DFT results

Q: What does r²SCAN give for Mg2Rh4Ga3 (space group C2/m)?
A: The N_4d(EF) of Rh in states/(eV·Rh atom) is 0.36, the N_4s(EF) of Ga in states/(eV·Ga atom) is 0.052 and the N_4p(EF) of Ga in states/(eV·Ga atom) is 0.23.

Q: What does r²SCAN give for Mg2Zn15Ga2 (space group R-3m)?
A: The N_3d(EF) of Zn in states/(eV·Zn atom) is 0.007, the N_4s(EF) of Ga in states/(eV·Ga atom) is 0.069 and the N_4p(EF) of Ga in states/(eV·Ga atom) is 0.38.

Q: What does r²SCAN give for GdNi2P2 (space group I4/mmm)?
A: The N_5d(EF) of Gd in states/(eV·Gd atom) is 0.28, the N_4f(EF) of Gd in states/(eV·Gd atom) is 0.047, the N_3d(EF) of Ni in states/(eV·Ni atom) is 0.37 and the N_3p(EF) of P in states/(eV·P atom) is 0.18.

Task: estimate the r²SCAN result for Zr2V3Mn (space group R-3m).
Answer: N_4d(EF) of Zr in states/(eV·Zr atom) 0.70, N_3d(EF) of V in states/(eV·V atom) 0.75 and N_3d(EF) of Mn in states/(eV·Mn atom) 0.30

Task: estimate the r²SCAN result for La6Co3Ag (space group P2_1/m).
Answer: N_5d(EF) of La in states/(eV·La atom) 0.71, N_4f(EF) of La in states/(eV·La atom) 0.063, N_3d(EF) of Co in states/(eV·Co atom) 0.22 and N_4d(EF) of Ag in states/(eV·Ag atom) 0.026

Task: estimate the r2SCAN+rVV10 result for Sc4SBr6 (space group Pbam).
Answer: N_3d(EF) of Sc in states/(eV·Sc atom) 0.78, N_3p(EF) of S in states/(eV·S atom) 0.020 and N_4p(EF) of Br in states/(eV·Br atom) 0.029

Q: What does r²SCAN give for Cu6AuSi2 (space group C2/m)?
A: The N_3d(EF) of Cu in states/(eV·Cu atom) is 0.097, the N_5d(EF) of Au in states/(eV·Au atom) is 0.066 and the N_3p(EF) of Si in states/(eV·Si atom) is 0.41.

Q: What does r²SCAN give for CuAl3 (space group Pnma)?
A: The N_3d(EF) of Cu in states/(eV·Cu atom) is 0.087 and the N_3p(EF) of Al in states/(eV·Al atom) is 0.22.

Task: estimate the r²SCAN result for La5Zn2Al (space group I4/mcm).
Answer: N_5d(EF) of La in states/(eV·La atom) 1.09, N_4f(EF) of La in states/(eV·La atom) 0.13, N_3d(EF) of Zn in states/(eV·Zn atom) 0.014 and N_3p(EF) of Al in states/(eV·Al atom) 0.69

Task: estimate the r²SCAN result for Y5Rh2Ge (space group I4/mcm).
Answer: N_4d(EF) of Y in states/(eV·Y atom) 0.97, N_4d(EF) of Rh in states/(eV·Rh atom) 0.39, N_4s(EF) of Ge in states/(eV·Ge atom) 0.010 and N_4p(EF) of Ge in states/(eV·Ge atom) 0.35

Task: estimate the r2SCAN+rVV10 result for AgCuHgGeSe4 (space group I-4).
Answer: N_4d(EF) of Ag in states/(eV·Ag atom) 0.003, N_3d(EF) of Cu in states/(eV·Cu atom) 0.010, N_5d(EF) of Hg in states/(eV·Hg atom) 0.001, N_4s(EF) of Ge in states/(eV·Ge atom) 0.00, N_4p(EF) of Ge in states/(eV·Ge atom) 0.00 and N_4p(EF) of Se in states/(eV·Se atom) 0.006

Task: estimate the r²SCAN result for Sc4GeBiSe2 (space group P2/m).
Answer: N_3d(EF) of Sc in states/(eV·Sc atom) 0.50, N_4s(EF) of Ge in states/(eV·Ge atom) 0.002, N_4p(EF) of Ge in states/(eV·Ge atom) 0.070, N_6s(EF) of Bi in states/(eV·Bi atom) 0.002, N_6p(EF) of Bi in states/(eV·Bi atom) 0.088 and N_4p(EF) of Se in states/(eV·Se atom) 0.045

Task: estimate the r²SCAN result for Sr2MgAl (space group P4/mmm).
Answer: N_4d(EF) of Sr in states/(eV·Sr atom) 0.68 and N_3p(EF) of Al in states/(eV·Al atom) 0.82

Task: estimate the r²SCAN result for Ag2AuZn6 (space group C2/c).
Answer: N_4d(EF) of Ag in states/(eV·Ag atom) 0.040, N_5d(EF) of Au in states/(eV·Au atom) 0.060 and N_3d(EF) of Zn in states/(eV·Zn atom) 0.006

Task: estimate the r²SCAN result for SrY12Ni6 (space group Im-3).
Answer: N_4d(EF) of Y in states/(eV·Y atom) 0.53, N_4d(EF) of Sr in states/(eV·Sr atom) 0.44 and N_3d(EF) of Ni in states/(eV·Ni atom) 0.17

Task: estimate the r²SCAN result for La6Co3Te (space group P21/m).
Answer: N_5d(EF) of La in states/(eV·La atom) 0.74, N_4f(EF) of La in states/(eV·La atom) 0.067, N_3d(EF) of Co in states/(eV·Co atom) 0.23, N_5s(EF) of Te in states/(eV·Te atom) 0.010 and N_5p(EF) of Te in states/(eV·Te atom) 0.082